Calculated properties

Task: estimate the r2SCAN+rVV10 result for GdSc₂₂CrTe₁₂Se₂₄ [Pmm2, no. 25].
Answer: cell volume per atom 26.6 Å^3/atom

Q: What does r²SCAN give for CuNiW₄O₁₁Te₂ [I4̄m2, no. 119]?
A: The theoretical density is 7.11 g cm⁻³, the signed distance to the hull of all other phases (positive above) is 62 meV/atom, the E_coh per atom is 5.80 eV/atom and the density of states at the Fermi level is 0.25 per eV per atom.

Q: What does r²SCAN give for Hf₄Ti₂Os₄Au₃ [I4/mmm, no. 139]?
A: The theoretical density is 16.16 g cm⁻³, the signed distance to the hull of all other phases (positive above) is 87 meV/atom, the E_coh per atom is 6.60 eV/atom and the density of states at the Fermi level is 0.39 per eV per atom.

Task: estimate the r²SCAN result for the point defect V_O⁰ in Sc₃AlO₆ [R3̄, no. 148] (in the oxygen-rich limit).
Answer: E_form 7.01 eV

Q: What does r2SCAN0 give for PtAl7F24 [P-1]?
A: The cell volume per atom is 11.5 Å^3/atom.

Q: What does r²SCAN give for BaSc₆Se₉ [P6̄2m, no. 189]?
A: The modulus of elasticity in shear is 25 GPa and the E is 63 GPa.

Q: What does the study of doping limits (r2SCAN+rVV10, against HSE06's band edges) give for α-lead monoxide [P4/nmm, no. 129]?
A: The p-type doping limit above the VBM is 0.04 eV and the upper limit of the Fermi level under n-type doping, measured down from the CBM is -0.59 eV.

Q: What does RPBE give for HfNi₁₀ZnAl₈ [I4/m, no. 87] (remark: +1.89 eV on another face)?
A: The RPBE adsorption energy of C is 2.29 eV.

Q: What does r2SCAN+rVV10 give for the (3̄12) Nb₂Se₉ surface [P1̄, no. 2]?
A: The surface formation energy is 0.19 J/m².

Q: What does HSE06+D3 give for W₄Sb₃As₃Se₈ [P3, no. 143]?
A: The formation energy is -0.35 eV/atom.

Q: What does r²SCAN give for V₃Mn₅Si₁₆ [P2₁/m, no. 11]?
A: The cell volume per atom is 11.7 Å^3/atom.

Task: estimate the HSE06 result for K2BeSiS4 [C2].
Answer: calculated energy gap 4.29 eV

Task: estimate the HSE06 result for Tl2OsO5 [P21/c].
Answer: calculated lowest direct bandgap 1.69 eV

Q: What does r²SCAN give for the (0001) TiNb₁₀VB₂₄ surface [P3̄m1, no. 164]?
A: The surface formation energy is 3.00 J/m².

Q: What does r²SCAN give for barium tetragermanate (BaGe₄O₉) [P321, no. 150]?
A: The formation energy is -2.10 eV/atom.

Q: What does r²SCAN give for a dilute Cu solute in Mn3Fe4Co9 [Pm-3m]?
A: The Cu solution enthalpy is 0.81 eV, the ΔH_sol(Cu) at saturation is 0.81 eV, the volume change per Cu solute atom is 1.2 Å3 and the solution enthalpy difference (at saturation minus from the element) is 0.00 eV.